compound, symmetry, theory, calculated band gap [eV]
ReWMoVSe8, No. 25, OFR2, 0.00